First-principles data

| compound | system | method | remark | lowest of the three Cl vibrational frequencies with host atoms fixed [cm⁻¹] | frequency of the second-lowest of the three chlorine vibrational modes with the host held fixed [cm⁻¹] | frequency of the highest of three localized Cl vibrations with the host held fixed [cm⁻¹] |
|---|---|---|---|---|---|---|
| added chlorine atom in amorphous WN | in one cell, at the highest saddle of the easiest endless path, with nearby atoms W 2.18, N 2.28, W 2.41, W 2.68 Å away | DFT-r2SCAN | a learned potential made the glass; no mode is imaginary here, as the unstable one also moves the host | 147 | 292 | 519 |